K2NaCdF6 (I4/m), (100) facet, 9.0 Å film by PET-MAD-S 1.6 (machine-learned potential) => specific surface energy 0.46 J/m²
MgCd6ZnSe8 (I-4m2), As substituting for Se (next to 3 Cd and 1 Mg), 1 in 16 by r2SCAN => computed HOMO-LUMO gap 0.000 eV